First-principles data

Q: What does PBEsol ΔSCF on HSE06 geometries give for an O atom (bonded to 2 Si at 1.59 to 1.78 Å with an angle of 120°; 2.3 Å from the defect's centre; 5.8 Å into the amorphous SiO2 from the interface) at interstitial H (charge -1; 6.0 Å into the amorphous SiO2 from the interface) in a stack of SiO2 on Si(111) (remark: atoms' shifts narrowly missed their lab check; one small model of the interface)?
A: The oxygen 1s binding energy minus its average over the interior of the amorphous SiO2 lacking the defect is -2.41 eV, the initial-state contribution to the O 1s core-level shift relative to the mean line position inside defect-free amorphous SiO2 is -1.97 eV and the core-hole screening part of the oxygen 1s XPS peak shift from the mean position inside the defect-free amorphous SiO2 layer is -0.44 eV.

Task: estimate the harmonic transition-state theory on rev-vdW-DF2 result for *SiClI2 → *SiI2 + *Cl on the Ni/Si-terminated NiSi(111) facet (remark: this method missed its lab check on barriers).
Answer: log10 of the forward rate coefficient in s⁻¹ at 200 °C 10.1, log10 of the forward rate coefficient in s⁻¹ at 300 °C 10.5 and log10 of the forward rate coefficient in s⁻¹ at 400 °C 10.8

Q: What does transition-state theory on r2SCAN+rVV10 give for H2 adsorbed on a full inhibitor layer of benzotriazole (bound by benzotriazole + OH* → C6H4N3* + H2O; 2.1 per nm²) on a-SiO2 (4.1 OH/nm²) (1.45 nm² cell) (remark: this method missed its lab check on layers' densities and losses; one patch of a glass that a learned potential made; the slab has a lower form)?
A: The log10 A (s⁻¹), molecular desorption, 250 °C is 12.1, the log10[k_des,mol (s⁻¹)] at 150 °C is 12.4, the log10[k_des,mol (s⁻¹)] at 250 °C is 12.3, the log10[k_des,mol (s⁻¹)] at 350 °C is 12.3 and the log10[k_des,mol (s⁻¹)] at 450 °C is 12.2.

Task: estimate the r2SCAN on r2SCAN+rVV10 geometries result for an F atom (in F5Mo; bonded to Mo; F-Mo 1.91 Å) of the adsorbed product of the step N-H* + MoF6 → N-MoF5* + HF on β-Si3N4(0001) slab terminated by 6.0 NH2 and 6.0 NH per square nanometer of surface (coverage 0.67 per nm²) (remark: the product may have lower forms).
Answer: Bader charge on F in the ground state -0.64 e

Task: estimate the r2SCAN on HSE06 geometries result for Ti on Si's site in 4H-SiC (space group P63mc) (4H polytype, charge -1, spin 1/2, on the quasi-cubic site of Si, about C1 symmetry, nucleus: Ti with 4 C at 2.02 to 2.12 Å, part of the defect and with the most spin) (remark: not fully relaxed; sensitive to the k-mesh).
Answer: integrated spin magnetization in the atom's Voronoi volume 0.716 electrons

Task: estimate the HSE06 on r2SCAN geometries result for an O atom (bonded to 1 Ga and 3 Zn; 3.46 Å from the defect) at interstitial H (charge -1; as a hydroxyl; nearest metals In at 2.5 Å, In at 2.6 Å, Zn at 2.6 Å, Zn at 2.8 Å and In at 2.9 Å) in amorphous phase of In-Ga-Zn-O with 1:1:2 cation stoichiometry (remark: such values missed their lab check; a learned potential made the glass; metals trap two of the electrons, and in HSE06 such forms are almost never as stable as charge +1).
Answer: ¹⁷O quadrupole coupling constant (C_Q) -2.44 MHz

Q: What does HSE06 on r2SCAN+rVV10 geometries give for P42/nmc-phase HfO2 with 6.25% Y and 3.12% Si cation substitution, compensated by vacancies on 1.56% of the O sites (stress-free, one quasi-random Hf29Y2SiO63 cell) (remark: not checked against measurements)?
A: The energy of the highest filled state with respect to the polar Pca2_1 phase's, with the anions as the alignment reference is -0.11 eV and the ΔE_CBM vs polar Pca21 phase (anion alignment) is 0.37 eV.

Q: What does LAK + Boltzmann transport with a constant relaxation time give for ZrRu3C (space group Pm-3m) (r2SCAN structure) (remark: the same calculation in r2SCAN missed its lab check on Hall coefficients for a constant mean free path; the mean Hall coefficient's sign depends on the scattering that is assumed)?
A: The low-field ordinary Hall constant at 295 K (positive if hole-like) is 1.82 ×10⁻¹⁰ m³/C.

Task: estimate the r2SCAN result for a Zn atom (bonded to 5 O at 1.93 to 2.22 Å) in amorphous InGaZnO4 (cooled at 3 K/ps) (defect-free, quenched sample 3) (remark: such values missed their lab check; a learned potential made the glass).
Answer: ⁶⁷Zn C_Q -25.6 MHz and electric field gradient asymmetry parameter 0.27

Task: estimate the transition-state theory on optB88-vdW//r2SCAN+rVV10 result for the reaction MoCl5 → MoCl4* + Cl* at a full inhibitor layer of ethanethiol (bound by EtSH + OH* → C2H5S* + H2O; 4.5 per nm²) on a-Al2O3 (7.2 OH/nm²) (1.11 nm² cell, gas at 10 Pa) (remark: not checked against measurements; from a constrained structure, not a true saddle; one patch of a glass that a learned potential made; the slab has a lower form; with estimated vibrations).
Answer: log10[k(400 °C)/s⁻¹] for the adsorbed precursor state reacting -3.8

Q: What does r2SCAN+rVV10 give for the etch step *NbOCl + *Cl → NbOCl2(g) (the Nb is an adatom, and takes Cl from the terrace) on (110) surface of niobium carrying 3.3 Cl per nm² on the terrace (1.23 nm² cell) (remark: not checked against measurements; the open-shell product is less sure)?
A: The Ea,overall (largest rise from any state to a later one, incl. desorption) is 5.84 eV.

Q: What does harmonic transition-state theory on RPBE//rev-vdW-DF2 give for *CH3C(CH)CH2 → *CH3C(CH)CH + *H on the Al/Rh-terminated RhAl(110) facet?
A: The log10 of the forward rate coefficient in s⁻¹ at 200 °C is 7.5, the log10 of the forward rate coefficient in s⁻¹ at 300 °C is 8.5, the log10 of the forward rate coefficient in s⁻¹ at 400 °C is 9.3 and the common logarithm of the rate constant of the back reaction in s⁻¹ per site, at 300 °C and unit coverages is 9.1.

Task: estimate the r2SCAN+rVV10 result for charge-compensated Mg-doped HfO2, space group Pbcn (No. 60), 3.12% cation-site doping, 1.56% of O sites vacant (clamped to the polar phase's (001) plane at -3% biaxial strain, in its own lowest orientation, one quasi-random Hf31MgO63 cell) (remark: not checked against measurements).
Answer: theoretical band gap (counting any defect levels) 4.3 eV

Q: What does ωB97M-V/SMD//B3LYP-D4 give for Si–O bond cleavage in SiH2(OH)–OSiH3 (HSQ cluster model) by H2O in aqueous solution (3 further explicit waters, in pure water, associative path) (remark: this method missed its lab check; in ωB97M-V/SMD it lies below a neighboring minimum, so is no barrier from that side)?
A: The G(TS1) − ΣG(isolated reactants) at 25 °C (Si–O bond formation and 2 H transfers) is 79.2 kJ/mol and the G_rel of transition state 2 (H transfer and Si–O bond rupture, 25 °C, zero at the isolated reactants) is 79.1 kJ/mol.

Q: What does one-shot HSE06 on r2SCAN+rVV10 orbitals and geometries give for a free-standing (100) film of 3 cation layers cut from body-centred tetragonal (P42/mnm) ZnO (indexed on a 5.5 × 5.5 × 3.3 Å cell, bare) (remark: not checked against measurements; the k-mesh can miss a band edge)?
A: The mean ionization potential (IP) of the top and bottom surfaces is 6.84 eV, the E_vac − E_CBM averaged over both faces is 3.94 eV and the theoretical band gap (counting any surface states) is 2.9 eV.

Q: What does r2SCAN+rVV10 give for HfCl4 on clean Ni(111) (coverage 1.20 per nm², intact)?
A: The q_ads (Bader, net) is -0.41 e, the adsorption-induced work function change is -0.12 eV and the absolute Hirshfeld spin moment of the adsorbate is 0.04 μB.

Task: estimate the r2SCAN+rVV10 result for ZrO2 (polar orthorhombic Pca2₁) doped with Lu on 6.25% of the cation sublattice and charge-balanced by vacancies on 1.56% of O sites (stress-free, one quasi-random Zr30Lu2O63 cell).
Answer: volume per cation site 34.14 Å3 and mean anion polar displacement (fluorite reference) 0.271 Å

Task: estimate the RPBE//rev-vdW-DF2 result for the reaction Ir(MeCp)(cod)* → Ir(cyclo[CCH2CH2CHCHCH2CH2CH])(MeCp)* + H* on Ir(211) (cod: 1,5-cyclooctadiene).
Answer: reaction barrier measured from the adsorbed reactant 0.38 eV and transition-state level on the energy profile, with the gas-phase reactant as zero -0.75 eV

Q: What does harmonic transition-state theory on r2SCAN+rVV10//rev-vdW-DF2 give for the decomposition step of surface-bound cyclic C(CH2CH3)CH2CH2CH2CH2CH2 to cyclic C(CH2CH3)CH2CH2CH2CH2CH plus adsorbed H on Ru(10-15) (remark: the same calculation in rev-vdW-DF2 missed its lab check on barriers)?
A: The log10 of the forward rate coefficient in s⁻¹ at 200 °C is 11.9, the log10 of the forward rate coefficient in s⁻¹ at 300 °C is 12.1, the log10 of the forward rate coefficient in s⁻¹ at 400 °C is 12.3 and the common logarithm of the rate constant of the back reaction in s⁻¹ per site, at 300 °C and unit coverages is 3.6.

Task: estimate the PBEsol on r2SCAN geometries result for a single interstitial Ta atom in a-Ru50Ta50 (relaxed from the largest voids, mean over sites) (remark: the same calculation in r2SCAN missed its lab check; a learned potential made the glass; single hops understate the barrier to diffusion).
Answer: smallest single-jump activation barrier 1.29 eV

Q: What does r2SCAN give for sulfur in an interstitial position in orthorhombic titanium disilicide (TiSi2) (space group Fddd, No. 70) (S takes a site of Si and pushes that atom out, under 1 bar each of H2S and H2, if no compound forms) (remark: not checked against measurements)?
A: The log₁₀ solubility of S (S/host atomic ratio) at 100 °C is -35.2, the log₁₀ solubility of S (S/host atomic ratio) at 400 °C is -20.6 and the log₁₀ solubility of S (S/host atomic ratio) at 800 °C is -13.7.

Task: estimate the r2SCAN result for fluorine in an interstitial position in tetragonal barium titanate (space group P4mm, No. 99) (remark: the perfect host is probably unstable at 0 K; the spin is unsure; a lower state may be missing; the guest may have taken a host atom's site).
Answer: unpaired electron number in the q = +2 state 1 and m_loc(F), q = +2, PAW-sphere projection 0.00 μB

Q: What does transition-state theory on rev-vdW-DF2//r2SCAN+rVV10 give for N,N-dimethylaniline adsorbed on bare TiN(100) (1.16 nm² cell) (remark: not checked against measurements)?
A: The Arrhenius activation energy for molecular desorption (250 °C) is 1.10 eV, the log10[k_des,mol (s⁻¹)] at 150 °C is 5.4, the log10[k_des,mol (s⁻¹)] at 250 °C is 7.9, the log10[k_des,mol (s⁻¹)] at 350 °C is 9.6 and the log10[k_des,mol (s⁻¹)] at 450 °C is 10.8.

Task: estimate the r2SCAN+rVV10 result for the band of the Si-B stretch of BH2 bonded to Si (mixed with the motion of the slab's own bonds; one mode per cell) at the reacting site after the step BH3(g) → BH2* + H* (at an adatom and the nearest rest atom (bare Si and bare Si)) on clean Si(111)-2×2 with adatoms (1.5 nm² cell) (remark: not checked against measurements; this method's intensities are noisy on Si and Ge, and weak ones by twofold or more; the product may have lower forms).
Answer: surface-normal component of the infrared intensity per cell 1.3 km/mol

Task: estimate the ωB97X-D3(BJ) result for gaseous TiCp(NH2)2⁺ (singlet, cation of: diamido(cyclopentadienyl)titanium).
Answer: Hirshfeld atomic charge of Ti 0.67 e, cyclopentadienyl Hirshfeld charge q(Cp) 0.34 e and q_Hirshfeld per amido ligand 0.00 e

Q: What does harmonic transition-state theory on r2SCAN+rVV10//rev-vdW-DF2 give for the elementary step SiBrN(CH3)2* + * → SiN(CH3)2* + Br* on TaSi2(10-12) with Si termination (remark: the same calculation in rev-vdW-DF2 missed its lab check on barriers)?
A: The log10 of the forward rate coefficient in s⁻¹ at 200 °C is 5.7, the log10 of the forward rate coefficient in s⁻¹ at 300 °C is 7.1, the log10 of the forward rate coefficient in s⁻¹ at 400 °C is 8.0 and the common logarithm of the rate constant of the back reaction in s⁻¹ per site, at 300 °C and unit coverages is 3.4.

Q: What does ωB97M-V/SMD//B3LYP-D4 give for the second intermediate in the aqueous cleavage of the Si-Si bond of Si(SiH3)F2-SiH3 (a cluster model of silicon) by HF with acetic acid (3 further explicit waters, etchant at 1 mol/L, its parts already together, associative path; at this point: with the bond broken and a new group on the center)?
A: The net atomic charge of the silicon centre from intrinsic atomic orbitals is 1.66 e and the IAO atomic charge on the departing Si atom is -0.24 e.

Q: What does LAK ΔSCF on r2SCAN geometries give for a Si atom (bonded to 3 O at 1.66 to 1.78 Å and 1 W at 2.56 Å; 2.2 Å into the amorphous SiO2 from the electrode's outer plane) in a stack of amorphous SiO2 between W(110) electrodes with 1.8 more O per nm² (remark: atoms' shifts narrowly missed their lab check; one small model of the interface; the stack has a lower, rebuilt form; the shift's zero is unsure by a few tenths of an eV; the frozen core made Si's shifts 12% too large in test molecules)?
A: The Si 2p peak shift toward higher binding energy from the average position in a-SiO2 at 3 to 5.5 Å from the metal surface is -2.15 eV.

Task: estimate the r2SCAN+rVV10 result for a freestanding Hf0.5Zr0.5O2 membrane with (100) faces and 6 cation layers, derived from the monoclinic P21/c polymorph (Hf and Zr in alternate planes, with 1 × (O added as a peroxide) on each face per 27 Å² cell) (remark: not checked against measurements).
Answer: ⟨M–O⟩ bond length of 2-coordinated O at the higher-vacuum-level termination 1.95 Å, mean QTAIM charge of O coordinated by 2 cations at the surface with the higher vacuum level -1.18 e, ⟨M–O⟩ bond length of 4-coordinated O at the higher-vacuum-level termination 2.22 Å, mean QTAIM charge of O coordinated by 4 cations at the surface with the higher vacuum level -1.37 e, mean bond length of peroxide O bound to 1 cation (at the face with the higher vacuum level) 1.98 Å and mean Bader charge of peroxide O bound to 1 cation (at the face with the higher vacuum level) -0.55 e

Q: What does r2SCAN+rVV10 give for Rh_3 cluster on the clean Ta-terminated θ-TaN(0001) surface (lowest form found, unreacted with the surface) (remark: this method missed its lab check; the program warned about an electronic state; the slab's magnetism may be an artefact)?
A: The cluster binding energy per atom vs. separated adatoms on the surface (positive = bound) is -0.04 eV, the ΔE for detaching one adatom to infinite separation on the surface is 0.02 eV, the ΔE per atom relative to bulk metal is -0.92 eV and the mean adsorption energy per atom relative to free atoms (positive = exothermic) is 6.71 eV.

Q: What does HSE06 on r2SCAN geometries give for an In atom (neighbours O at 2.06, 2.15, 2.18 and 2.24 Å; nearest metal Ga at 3.04 Å; 3.74 Å from the defect) with the most spin in its sphere at an O vacancy holding one H (charge 0; as H on metal; the missing O was bonded to 3 Ga; nearest metals Ga at 1.8 Å, Ga at 2.1 Å, Ga at 2.3 Å, Ga at 3.2 Å and Ga at 3.3 Å) in non-crystalline In-Ga oxide of metal composition In:Ga = 1:5 (remark: not checked against measurements; a learned potential made the glass; it may ionize in a larger cell; this method's Ga and In couplings were 30 to 70% too small in two measured radicals; the isotropic part lacks core polarization; this form is never the stable one in HSE06)?
A: The ¹¹⁵In hyperfine tensor average (Axx + Ayy + Azz)/3 is 3005 MHz, the weakest principal hyperfine coupling to the indium-115 nucleus is 2934 MHz, the ¹¹⁵In HFCC (intermediate-magnitude principal component) is 2944 MHz and the largest-magnitude principal value of the ¹¹⁵In hyperfine tensor is 3137 MHz.

Task: estimate the rev-vdW-DF2//r2SCAN+rVV10 result for the reaction Cl(g) → Cl(surface) on AlN(10-10) slab, initially bare, with Cl surface coverage of 6.5 atoms per square nanometre (0.93 nm² cell) (remark: not checked against measurements; a rebuilt layer, which a real surface needn't reach).
Answer: mean reaction energy between zero coverage and this coverage -3.57 eV